P63/mmc WS2(0001) on F-43m GaSb(111)A by r2SCAN+rVV10 with HSE06 band edges → valence offset (film less substrate) -1.07 eV, conduction offset (film less substrate) -0.179 eV
CdCl2 on SnS2 by r2SCAN+rVV10 with HSE06 band edges → electron barrier from the lower sheet into the upper 1.39 eV
Ag(111) on ZnWO4(010) by r2SCAN+rVV10 (remark: this method failed a lab check: work of separation) → work of separation 0.660 J/m²
Cu3Au(111)–ZnO(10−10) (wurtzite structure) interface by r2SCAN+rVV10 → spacing 2.11 Å